First-principles data

| Formula | Space group | System | Theory | Longest V bond length in the first coordination shell [Å] | Average transverse strain [%] |
|---|---|---|---|---|---|
| V3Mn3Sn2 | #6 | -1% uniaxial strain along [010] | DFT (PBEsol) | 3.134 | 0.302 |